First-principles data

orthorhombic KLaSiO4 [Pnma, no. 62] was studied in r²SCAN, where its effective hole mass along the crystallographic c axis equals 1.8 m_0, its b-axis hole mass mh,b equals 1.8 m_0 and its hole effective mass along the a axis equals 14 m_0.